First-principles data

two-atom system of uncharged Zr and Rh in free space, spin treatment: unrestricted, state: lowest found
functional: scalar-relativistic r2SCAN
number of excess majority-spin electrons at a distance of 0.8 Å: 1
number of excess majority-spin electrons at a distance of 0.9 Å: 1
number of excess majority-spin electrons at a distance of 1 Å: 1
number of excess majority-spin electrons at a distance of 1.1 Å: 1
number of excess majority-spin electrons at a distance of 1.2 Å: 1
number of excess majority-spin electrons at a distance of 1.3 Å: 1